First-principles data

Task: estimate the vdW-DF3-opt1 result for NaLiAg2HfS4 in P-42m.
Answer: G_VRH 8.63 GPa, Hill-averaged Young's modulus 23.75 GPa, E_mix (ref. NaAg3HfS4 and NaLi3HfS4, both P-43m) -6.562 meV/atom, Poisson's ratio from the Hill-averaged bulk and shear moduli 0.377, aggregate compressional wave velocity VP 3.200 km/s and S-wave velocity of the polycrystalline material 1.424 km/s

Task: estimate the MACE-MPA-0 (machine-learned potential) result for CaCu4P2 in R-3m.
Answer: G_VRH 36.72 GPa, Hill-averaged Young's modulus 97.97 GPa, elastic stiffness coefficient c11 178.9 GPa, elastic stiffness coefficient c12 91.75 GPa, elastic stiffness coefficient c13 46.56 GPa and elastic stiffness coefficient c33 166.5 GPa

Task: estimate the PBEsol result for Ca2AlTaO6 in Fm-3m.
Answer: G_VRH 109.5 GPa, Hill-averaged Young's modulus 275.1 GPa, elastic stiffness coefficient c11 346.9 GPa, elastic stiffness coefficient c12 108.3 GPa and elastic stiffness coefficient c44 103.5 GPa

Task: estimate the MACE-MPA-0 (machine-learned potential) result for WPd6Zn in P4/mmm.
Answer: G_VRH 81.87 GPa, Hill-averaged Young's modulus 213.8 GPa, elastic stiffness coefficient c11 265.7 GPa, elastic stiffness coefficient c12 146.6 GPa, elastic stiffness coefficient c13 143.9 GPa and elastic stiffness coefficient c33 249.7 GPa